First-principles data

4H-CSi, S_C–N_C, 4H host, one h and one k site of the C sublattice, 0 charge state, spin-1/2, near-Cs symmetry; PBEsol on HSE06 geometries (remark: probably depends on the cell's size); spin population summed over all C atoms: 0.32 electrons; spin population summed over all N atoms: 0.00 electrons; spin population summed over all S atoms: 0.02 electrons; spin population summed over all Si atoms: 0.66 electrons